r2SCAN gives an ordered alloy with As on 1 of 16 Ru sites in Ru (P63/mmc) (neutral Ru15As cell of symmetry P-6m2, in tension along [0001], other stresses relaxed) (remark: run without spin, though a magnetic state lies lower at the highest stress) an interatomic distance of the most elongated Ru-As neighbor pair at 0% strain in tension of 2.661 Å, an interatomic distance of the most elongated Ru-As neighbor pair at 1% strain in tension of 2.682 Å, an interatomic distance of the most elongated Ru-As neighbor pair at 2.5% strain in tension of 2.716 Å, an interatomic distance of the most elongated Ru-As neighbor pair at 5% strain in tension of 2.777 Å, an interatomic distance of the most elongated Ru-As neighbor pair at 7.5% strain in tension of 2.846 Å and an interatomic distance of the most elongated Ru-As neighbor pair at 8.8% strain in tension of 2.885 Å.